Calculated properties

| Compound | Symmetry | Functional | Result | experiment |
|---|---|---|---|---|
| aluminium nitride (AlN) | - | DFT (r2SCAN) | unit-cell edge length a 3.107 Å; unit cell dimension c 4.979 Å; mass per unit volume 3.271 g/cm3; mean nearest-neighbor separation 1.888 Å; minimum distance from Al to any other atom 1.888 Å | a = 3.111, c = 4.974 Å (hexagonal, ceramic, after sintering at 4.95 GPa and 1700 C, X-ray diffraction), density 3.28 g/cm³ (hexagonal) |
| tellurium disulfide (TeS₂) | P3̄m1, trigonal | r2SCAN+D3(BJ) | unit-cell edge length a 3.789 Å; unit cell dimension c 5.869 Å; mass per unit volume 4.362 g/cm3; mean nearest-neighbor separation 2.677 Å; shortest Te nearest-neighbour distance 2.677 Å; maximum distance from Te to its first-shell neighbors 2.677 Å | - |